Simulation summary

With DFT (r2SCAN), we obtain for an O atom (bonded to 1 Ga and 3 Zn at 1.90 to 2.08 Å) in amorphous In-Ga-Zn oxide (In:Ga:Zn = 1:1:2) (defect-free, quenched sample 2) (remark: such values missed their lab check; a learned potential made the glass) a ¹⁷O quadrupolar coupling constant C_Q of -1.37 MHz and an EFG tensor asymmetry of 0.85.
Calculations on interstitial Zr in Si (charge +1, spin 3/2, about Td symmetry, nucleus: Zr with 10 Si at 2.52 to 2.81 Å, part of the defect and with the most spin) with DD-PBE0 on HSE06 geometries (remark: hardly checked against measurements for such a metal; much of the isotropic part may be the PAW potential's error; the isotropic part is numerically unsure by about 3 MHz; the orbital term is left out, and may be large; the isotropic part lacks core polarization) yield an isotropic component of the ⁹¹Zr hyperfine tensor of 23.9 MHz.